Computed values

Within PET-OMat-S (machine-learned potential), SrCa5Te6 (C2/m) (remark: without LO-TO splitting) is found to have an ω_max(Γ) of 206 cm⁻¹.